r²SCAN gives La3Mg4Si4 [Immm] a bulk modulus B_0 of 64 GPa.